Computed values

* Li₂Ta₃N₅ (space group C2/m, no. 12), structure optimized with r2SCAN, axes chosen so that a > c > b: HSE06 + Boltzmann transport with a constant mean free path (remark: the same calculation in r2SCAN missed its lab check; so anisotropic that a polycrystal's value can lie far from the mean) apparent carrier density from the size of the mean Hall coefficient at 295 K 1.20 ×10²² cm⁻³, Hall mobility at 295 K per nm of mean free path 2.26 cm²/(V s)
* amorphous InGaZnO₄ quenched at 3 K/ps, Ga atom (neighbours O at 1.79, 1.88 and 1.89 Å; nearest metal Zn at 2.99 Å; 1.79 Å from the defect) with the most spin in its sphere at an O vacancy (charge +1; the missing O was bonded to 2 Ga and 2 Zn; nearest metals Ga at 1.8 Å, Zn at 2.0 Å, Zn at 2.3 Å, Ga at 2.4 Å and Ga at 3.6 Å): HSE06 on r²SCAN geometries (remark: a learned potential made the glass; this form is never the stable one in HSE06) net s spin on the atom (in its PAW sphere) 0.072 electrons, net p spin on the atom (in its PAW sphere) 0.093 electrons, net d spin on the atom (in its PAW sphere) 0.015 electrons
* (110)-oriented silicon terminated with one hydrogen per topmost surface atom, reaction Si-H* + AsH3 → Si-AsH2* + H2, surface cell area 1.25 nm², p = 10 Pa: transition-state theory on optB88-vdW//r²SCAN+rVV10 (remark: r2SCAN+rVV10 missed its lab check on sticking probabilities) log10 of the net rate per site in s⁻¹, ignoring competing reactions (150 °C) -19.4, log10 of the net rate per site in s⁻¹, ignoring competing reactions (250 °C) -15.4, log10 of the net rate per site in s⁻¹, ignoring competing reactions (350 °C) -12.6, log10 of the net rate per site in s⁻¹, ignoring competing reactions (450 °C) -10.5
* Ti,C-codoped wurtzite AlN with 8.33% of the cation sites occupied by Ti and 8.33% of the anion sites by C, stress-free, Al₄₄Ti₄C₄N₄₄ SQS supercell, one configuration: r²SCAN+rVV10 (remark: this method missed its lab check) electromechanical coupling kt² 9.0 %
* a-SiCN:H with 39 at.% H (modeled as Si₃₆N₂₂C₂₈H₅₄), reaction Si-N + NH3 → Si-NH2 + H-N of one molecule with one Si-N bond, one representative 1.77 Å bond, attacked Si coordinated by 1 N and 3 C, leaving N by 3 Si at 113° and 119° to that bond: r²SCAN+rVV10 (remark: not checked against measurements; the glass is a bond-switching model) energy of the molecule beside the bond before it reacts (relative to the free gas and the empty glass) -0.43 eV
* fluorine transfer from adsorbed SiH₂F to the Si-terminated (10-11) surface of hexagonal MoSi₂ to form adsorbed SiH₂: RPBE//rev-vdW-DF2 (remark: not checked against measurements; the surface itself rearranges; a pose with a barely broken bond is lower) reaction energy (each species adsorbed separately) -0.27 eV
* bare Ru(0001), full inhibitor layer of 3-hexyne (bound by hexyne → C6H9* + ½ H2), 1.57 nm² cell, 3.2 molecules per nm²: optB88-vdW//r²SCAN+rVV10 (remark: r2SCAN+rVV10 missed its lab check on layers' densities and losses) mean reaction energy per molecule -2.32 eV, reaction energy of putting back the most weakly held molecule -1.17 eV
* interstitial C at the coincidence interface of Si-terminated NiSi2(111) with Ti-terminated TiN(111), one solute per 0.88 nm² of interface, lattice-matched at 7:12 surface cells with a 10.9° twist, mismatch strain of -2.8% and -2.8% taken up by TiN: PBEsol (remark: the same calculation in r2SCAN missed its lab check; an idealized interface, with no sites tried inside the TiN; the conductor would break within itself first) Rice-Wang change in the work of separation per solute atom (negative if embrittling) (solute on the NiSi2 fracture surface) 1.03 eV